a 2-atom W cluster on α-cristobalite SiO2(101) with 4.9 NH2 per nm² (lowest form found, unreacted with the surface) was studied in r2SCAN+rVV10 (remark: this method missed its lab check; may include a change of the surface itself; rests on an intact structure that is metastable against reacting with the surface; the surface is metastable, as it has a lower form), where its island binding energy per atom with respect to well-separated adatoms (> 0 if bound) equals 1.91 eV and its reaction energy for cluster(N) → cluster(N−1) + isolated adatom, all adsorbed equals 3.82 eV.
the Cu_n cluster (n = 6) on Si(100)-(2×1) precovered with one NH₂ + H pair per dimer, all NH₂ on a single side of the dimer row (most favorable adsorption geometry found, cluster unreacted with the surface) was studied in r2SCAN+rVV10 (remark: this method missed its lab check; an atom lies within the surface; includes the cost of raising sunken adatoms to the surface; a larger cell may hold a lower, longer shape; rests on an intact structure that is metastable against reacting with the surface), where its island binding energy per atom with respect to well-separated adatoms (> 0 if bound) equals 0.73 eV.
titanium cluster (n = 3) on a bare TiN(100) substrate (most favorable adsorption geometry found, cluster unreacted with the surface) was studied in r2SCAN+rVV10 (remark: this method missed its lab check; its magnetic state differs between methods), where its island binding energy per atom with respect to well-separated adatoms (> 0 if bound) equals 0.88 eV, its reaction energy for cluster(N) → cluster(N−1) + isolated adatom, all adsorbed equals 1.32 eV, its excess energy per atom relative to the bulk metal equals 1.29 eV and its Eb = (E_slab + n E_atom − E_cluster/slab)/n equals 3.59 eV.
Within r2SCAN+rVV10, Bi_4 on single-layer WSe₂ (most favorable adsorption geometry found, cluster unreacted with the surface) (remark: this method missed its lab check) is found to have an island binding energy per atom with respect to well-separated adatoms (> 0 if bound) of 1.84 eV, a reaction energy for cluster(N) → cluster(N−1) + isolated adatom, all adsorbed of 3.15 eV, an Eb = (E_slab + n E_atom − E_cluster/slab)/n of 2.13 eV and an E_frag (2 + 2 atoms, fragments adsorbed) of 3.24 eV.
Within r2SCAN+rVV10, Ni4 cluster on Ti(0001) (most favorable adsorption geometry found, cluster unreacted with the surface) (remark: this method missed its lab check; the slab's magnetism may be an artefact) is found to have an island binding energy per atom with respect to well-separated adatoms (> 0 if bound) of 0.32 eV, a reaction energy for cluster(N) → cluster(N−1) + isolated adatom, all adsorbed of 0.45 eV, an excess energy per atom relative to the bulk metal of 0.05 eV, an Eb = (E_slab + n E_atom − E_cluster/slab)/n of 4.80 eV and an E_frag (2 + 2 atoms, fragments adsorbed) of 0.53 eV.
graphene with an adsorbed Ta_2 cluster (most favorable adsorption geometry found, cluster unreacted with the surface) was studied in r2SCAN+rVV10 (remark: this method missed its lab check), where its island binding energy per atom with respect to well-separated adatoms (> 0 if bound) equals 1.47 eV, its reaction energy for cluster(N) → cluster(N−1) + isolated adatom, all adsorbed equals 2.93 eV, its excess energy per atom relative to the bulk metal equals 5.08 eV and its Eb = (E_slab + n E_atom − E_cluster/slab)/n equals 3.22 eV.
Within r2SCAN+rVV10, a 5-atom Ta cluster on bare monoclinic HfO2(-111) (lowest form found, unreacted with the surface) (remark: this method missed its lab check; rests on an intact structure that is metastable against reacting with the surface) is found to have an island binding energy per atom with respect to well-separated adatoms (> 0 if bound) of 2.43 eV, a reaction energy for cluster(N) → cluster(N−1) + isolated adatom, all adsorbed of 3.36 eV and an E_frag (3 + 2 atoms, fragments adsorbed) of 3.63 eV.
Al5/MoS₂ monolayer, freestanding, with 1 in 16 top S atoms vacant (most favorable adsorption geometry found, cluster unreacted with the surface) was studied in GGA-PBEsol (remark: the same calculation in r2SCAN+rVV10 missed its lab check; each separated part has a vacancy of its own), where its island binding energy per atom with respect to well-separated adatoms (> 0 if bound) equals 0.04 eV, its reaction energy for cluster(N) → cluster(N−1) + isolated adatom, all adsorbed equals -0.48 eV and its E_frag (3 + 2 atoms, fragments adsorbed) equals -0.92 eV.
Al6 cluster on Rh(111) (most favorable adsorption geometry found, cluster unreacted with the surface) was studied in RPBE (remark: the same calculation in r2SCAN+rVV10 missed its lab check; a larger cell may hold a lower, longer shape), where its island binding energy per atom with respect to well-separated adatoms (> 0 if bound) equals 0.22 eV, its reaction energy for cluster(N) → cluster(N−1) + isolated adatom, all adsorbed equals 0.42 eV, its excess energy per atom relative to the bulk metal equals -1.02 eV, its Eb = (E_slab + n E_atom − E_cluster/slab)/n equals 4.18 eV, its E_frag (4 + 2 atoms, fragments adsorbed) equals 0.64 eV and its E_frag (3 + 3 atoms, fragments adsorbed) equals 0.39 eV.
Ir_2/WC(0001)-W (clean surface, W-terminated) (most favorable adsorption geometry found, cluster unreacted with the surface) was studied in r2SCAN+rVV10 (remark: this method missed its lab check), where its island binding energy per atom with respect to well-separated adatoms (> 0 if bound) equals 0.01 eV, its reaction energy for cluster(N) → cluster(N−1) + isolated adatom, all adsorbed equals 0.03 eV, its excess energy per atom relative to the bulk metal equals 0.23 eV and its Eb = (E_slab + n E_atom − E_cluster/slab)/n equals 7.35 eV.
Within RPBE, Ru4 cluster on Ta(110) (most favorable adsorption geometry found, cluster unreacted with the surface) (remark: the same calculation in r2SCAN+rVV10 missed its lab check) is found to have an island binding energy per atom with respect to well-separated adatoms (> 0 if bound) of -0.14 eV, a reaction energy for cluster(N) → cluster(N−1) + isolated adatom, all adsorbed of -0.12 eV, an excess energy per atom relative to the bulk metal of -0.29 eV, an Eb = (E_slab + n E_atom − E_cluster/slab)/n of 6.27 eV and an E_frag (2 + 2 atoms, fragments adsorbed) of -0.01 eV.
tin cluster (n = 3) on a bare GaN(101̄0) substrate (most favorable adsorption geometry found, cluster unreacted with the surface) was studied in r2SCAN+rVV10 (remark: this method missed its lab check), where its island binding energy per atom with respect to well-separated adatoms (> 0 if bound) equals 0.56 eV, its reaction energy for cluster(N) → cluster(N−1) + isolated adatom, all adsorbed equals 0.99 eV and its Eb = (E_slab + n E_atom − E_cluster/slab)/n equals 3.40 eV.
a 4-atom silver cluster supported on bare β-Mo₂N(001) (most favorable adsorption geometry found, cluster unreacted with the surface) was studied in GGA-PBEsol (remark: the same calculation in r2SCAN+rVV10 missed its lab check), where its island binding energy per atom with respect to well-separated adatoms (> 0 if bound) equals 0.04 eV, its reaction energy for cluster(N) → cluster(N−1) + isolated adatom, all adsorbed equals 0.42 eV, its excess energy per atom relative to the bulk metal equals 0.15 eV and its Eb = (E_slab + n E_atom − E_cluster/slab)/n equals 2.94 eV.
tungsten cluster (n = 4) on a bare MgO(100) substrate (most favorable adsorption geometry found, cluster unreacted with the surface) was studied in rev-vdW-DF2 (remark: the same calculation in r2SCAN+rVV10 missed its lab check; the flat form isn't level), where its island binding energy per atom with respect to well-separated adatoms (> 0 if bound) equals 3.29 eV, its reaction energy for cluster(N) → cluster(N−1) + isolated adatom, all adsorbed equals 4.78 eV, its excess energy per atom relative to the bulk metal equals 3.77 eV, its Eb = (E_slab + n E_atom − E_cluster/slab)/n equals 4.97 eV and its E_frag (2 + 2 atoms, fragments adsorbed) equals 4.72 eV.
a 6-atom platinum cluster supported on bare β-Si₃N₄(0001) (most favorable adsorption geometry found, cluster unreacted with the surface) was studied in rev-vdW-DF2 (remark: the same calculation in r2SCAN+rVV10 missed its lab check; the surface is metastable, as it has a lower form; the flat form isn't level), where its island binding energy per atom with respect to well-separated adatoms (> 0 if bound) equals 0.00 eV, its reaction energy for cluster(N) → cluster(N−1) + isolated adatom, all adsorbed equals 0.02 eV, its excess energy per atom relative to the bulk metal equals 0.37 eV, its E_frag (4 + 2 atoms, fragments adsorbed) equals -0.57 eV and its E_frag (3 + 3 atoms, fragments adsorbed) equals -1.21 eV.
Au5 cluster on Ag(111) (most favorable adsorption geometry found, cluster unreacted with the surface) was studied in RPBE (remark: the same calculation in r2SCAN+rVV10 missed its lab check; a larger cell may hold a lower, longer shape), where its island binding energy per atom with respect to well-separated adatoms (> 0 if bound) equals 0.09 eV, its reaction energy for cluster(N) → cluster(N−1) + isolated adatom, all adsorbed equals 0.21 eV, its excess energy per atom relative to the bulk metal equals 0.24 eV, its Eb = (E_slab + n E_atom − E_cluster/slab)/n equals 2.22 eV and its E_frag (3 + 2 atoms, fragments adsorbed) equals 0.21 eV.
Within rev-vdW-DF2, a 5-atom Ir cluster on the bare α-Al₂O₃(0001) surface (most favorable adsorption geometry found, cluster unreacted with the surface) (remark: the same calculation in r2SCAN+rVV10 missed its lab check) is found to have an island binding energy per atom with respect to well-separated adatoms (> 0 if bound) of 2.65 eV, a reaction energy for cluster(N) → cluster(N−1) + isolated adatom, all adsorbed of 3.24 eV, an excess energy per atom relative to the bulk metal of 2.72 eV, an Eb = (E_slab + n E_atom − E_cluster/slab)/n of 4.99 eV and an E_frag (3 + 2 atoms, fragments adsorbed) of 3.61 eV.
Within GGA-PBEsol, Pt_2 adsorbed on a 2D h-BN monolayer (most favorable adsorption geometry found, cluster unreacted with the surface) (remark: the same calculation in r2SCAN+rVV10 missed its lab check) is found to have an island binding energy per atom with respect to well-separated adatoms (> 0 if bound) of 0.64 eV, a reaction energy for cluster(N) → cluster(N−1) + isolated adatom, all adsorbed of 1.28 eV and an excess energy per atom relative to the bulk metal of 3.68 eV.
Rh_2 cluster on the clean Ta-terminated θ-TaN(0001) surface (most favorable adsorption geometry found, cluster unreacted with the surface) was studied in GGA-PBEsol (remark: the same calculation in r2SCAN+rVV10 missed its lab check), where its island binding energy per atom with respect to well-separated adatoms (> 0 if bound) equals -0.05 eV, its reaction energy for cluster(N) → cluster(N−1) + isolated adatom, all adsorbed equals -0.11 eV, its excess energy per atom relative to the bulk metal equals -0.81 eV and its Eb = (E_slab + n E_atom − E_cluster/slab)/n equals 7.48 eV.
a 3-atom Sn cluster on Ru(0001), with a quarter layer of O in hcp hollows (2×2) (lowest form found, unreacted with the surface) was studied in r2SCAN+rVV10 (remark: this method missed its lab check; the slab's magnetism may be an artefact), where its island binding energy per atom with respect to well-separated adatoms (> 0 if bound) equals 0.11 eV, its reaction energy for cluster(N) → cluster(N−1) + isolated adatom, all adsorbed equals 0.40 eV and its Eb = (E_slab + n E_atom − E_cluster/slab)/n equals 4.37 eV.
Within r2SCAN+rVV10, copper cluster (n = 4) on a bare RuAl(110) substrate (most favorable adsorption geometry found, cluster unreacted with the surface) (remark: this method missed its lab check; the program warned about an electronic state; the slab's magnetism may be an artefact) is found to have an island binding energy per atom with respect to well-separated adatoms (> 0 if bound) of 0.32 eV, a reaction energy for cluster(N) → cluster(N−1) + isolated adatom, all adsorbed of 0.57 eV, an excess energy per atom relative to the bulk metal of 0.34 eV, an Eb = (E_slab + n E_atom − E_cluster/slab)/n of 3.79 eV and an E_frag (2 + 2 atoms, fragments adsorbed) of 0.67 eV.
a 3-atom Sn cluster on Cu(100) (lowest form found, unreacted with the surface) was studied in RPBE (remark: the same calculation in r2SCAN+rVV10 missed its lab check), where its island binding energy per atom with respect to well-separated adatoms (> 0 if bound) equals 0.12 eV, its reaction energy for cluster(N) → cluster(N−1) + isolated adatom, all adsorbed equals 0.22 eV and its Eb = (E_slab + n E_atom − E_cluster/slab)/n equals 3.28 eV.
Within HSE06+D3(BJ)//r2SCAN+rVV10, Sb_6 on single-layer WS₂ (most favorable adsorption geometry found, cluster unreacted with the surface) (remark: the same calculation in r2SCAN+rVV10 missed its lab check) is found to have an island binding energy per atom with respect to well-separated adatoms (> 0 if bound) of 2.09 eV, an Eb = (E_slab + n E_atom − E_cluster/slab)/n of 2.55 eV and an E_frag (4 + 2 atoms, fragments adsorbed) of 1.49 eV.
Within RPBE, Co2 cluster on Ir(111) (most favorable adsorption geometry found, cluster unreacted with the surface) (remark: the same calculation in r2SCAN+rVV10 missed its lab check) is found to have an island binding energy per atom with respect to well-separated adatoms (> 0 if bound) of 0.10 eV, a reaction energy for cluster(N) → cluster(N−1) + isolated adatom, all adsorbed of 0.21 eV, an excess energy per atom relative to the bulk metal of 0.82 eV and an Eb = (E_slab + n E_atom − E_cluster/slab)/n of 3.53 eV.
a 4-atom Ir cluster on monolayer MoSe2 (lowest form found, unreacted with the surface) was studied in r2SCAN+rVV10 (remark: this method missed its lab check; rests on an intact structure that is metastable against reacting with the surface), where its island binding energy per atom with respect to well-separated adatoms (> 0 if bound) equals 1.36 eV, its reaction energy for cluster(N) → cluster(N−1) + isolated adatom, all adsorbed equals 2.18 eV and its E_frag (2 + 2 atoms, fragments adsorbed) equals 3.62 eV.
a 6-atom Ti cluster on bare TiC(100) (lowest form found, unreacted with the surface) was studied in r2SCAN+rVV10 (remark: this method missed its lab check; a larger cell may hold a lower, longer shape; rests on an intact structure that is metastable against reacting with the surface), where its island binding energy per atom with respect to well-separated adatoms (> 0 if bound) equals 0.40 eV, its reaction energy for cluster(N) → cluster(N−1) + isolated adatom, all adsorbed equals 0.41 eV, its excess energy per atom relative to the bulk metal equals 0.69 eV, its Eb = (E_slab + n E_atom − E_cluster/slab)/n equals 4.19 eV, its E_frag (4 + 2 atoms, fragments adsorbed) equals 0.78 eV and its E_frag (3 + 3 atoms, fragments adsorbed) equals 0.70 eV.
a 2-atom Ag cluster on bare NiSi(010), in the setting Pnma, whose b is the shortest axis (putative global minimum, including any reaction with the surface) was studied in r2SCAN+rVV10 (remark: this method missed its lab check; may include a change of the surface itself; it reacts with the surface, and a lower structure may well be missing; the thin slab distorts; the surface is metastable, as it has a lower form), where its island binding energy per atom with respect to well-separated adatoms (> 0 if bound) equals 0.03 eV, its excess energy per atom relative to the bulk metal equals 0.02 eV and its Eb = (E_slab + n E_atom − E_cluster/slab)/n equals 3.15 eV.
a 4-atom ruthenium nucleus on the clean monoclinic ZrO₂(1̄11) surface (most favorable adsorption geometry found, cluster unreacted with the surface) was studied in HSE06+D3(BJ)//r2SCAN+rVV10 (remark: the same calculation in r2SCAN+rVV10 missed its lab check; rests on an intact structure that is metastable against reacting with the surface; the program warned about an electronic state), where its island binding energy per atom with respect to well-separated adatoms (> 0 if bound) equals 1.23 eV.
Ir4 cluster on W(110) (most favorable adsorption geometry found, cluster unreacted with the surface) was studied in GGA-PBEsol (remark: the same calculation in r2SCAN+rVV10 missed its lab check), where its island binding energy per atom with respect to well-separated adatoms (> 0 if bound) equals 0.23 eV, its reaction energy for cluster(N) → cluster(N−1) + isolated adatom, all adsorbed equals 0.45 eV, its excess energy per atom relative to the bulk metal equals -0.28 eV, its Eb = (E_slab + n E_atom − E_cluster/slab)/n equals 8.65 eV and its E_frag (2 + 2 atoms, fragments adsorbed) equals 0.77 eV.